At the r2SCAN+U level, perovskite gadolinium manganite shows a magnetic moment of 0.60 μB/atom. According to DFT-r2SCAN, Mn2NiPtN [No. 123] has a magnetic moment of 0.00 μB/atom. At the r2SCAN+rVV10 level, K3Ce2NpSe6 [No. 12] shows a magnetic moment of 0.50 μB/atom. According to DFT-r2SCAN, Mn2Pt9Ga [No. 123] has a magnetic moment of 0.77 μB/atom. According to DFT-r2SCAN, Hf10FeSnSb4 [I422] has a magnetic moment of 0.00 μB/atom. According to DFT-r2SCAN, Au2F5 [No. 15] has a magnetic moment of 0.00 μB/atom. At the r2SCAN+rVV10 level, Rb2PbRhCl8 [P-1] shows a magnetic moment of 0.00 μB/atom. According to r2SCAN+U, CsMnP4O12 [P21] has a magnetic moment of 0.22 μB/atom. According to r2SCAN+U, NiV2O6·4H2O [C2/c] has a magnetic moment of 0.00 μB/atom. At the DFT-r2SCAN level, YTa2Fe9 [No. 166] shows a magnetic moment of 1.53 μB/atom. According to r2SCAN+rVV10, C16H14Cl2CuN4S2 [No. 14] has a magnetic moment of 0.03 μB/atom. According to DFT-r2SCAN, Ti4Co8Ga3Ge [R-3m] has a magnetic moment of 0.00 μB/atom. At the DFT-r2SCAN level, HfTaFe2 [No. 225] shows a magnetic moment of 0.00 μB/atom. At the r2SCAN+rVV10 level, FrCeS2 [No. 166] shows a magnetic moment of 0.25 μB/atom. According to r2SCAN+U+rVV10, Rb2HgFeBr6 [No. 12] has a magnetic moment of 0.00 μB/atom. At the DFT-r2SCAN level, Y6Mg23Co [No. 225] shows a magnetic moment of 0.04 μB/atom.